1. AgCuAuI$_{2}$Br$_{2}$ [#5], periodic 1/1 multilayer: r²SCAN mean distance from I to its 3 nearest neighbours 2.685 Å, mean distance from Br to its 3 nearest neighbours 2.620 Å